First-principles data

Calculations on tetragonal Cr$_3$MoO$_{12}$ (P4mm) with DFT-PBEsol yield a ρ of 3.350 g cm⁻³, a nearest-neighbor distance averaged over all atoms of 1.689 angstrom, a lattice parameter along the a axis of 4.943 angstrom, a lattice parameter c of 9.007 angstrom and a mean bond length between the Cr site and its 5 nearest neighbours of 1.740 angstrom.
Calculations on TaNbAsN (Pc) with DFT-PBE yield a ρ of 9.089 g cm⁻³, a nearest-neighbor distance averaged over all atoms of 2.172 angstrom, a lattice parameter along the a axis of 4.865 angstrom, a b of 5.023 angstrom, a lattice parameter c of 6.257 angstrom and an angle β between the conventional lattice vectors a and c of 119.9 deg.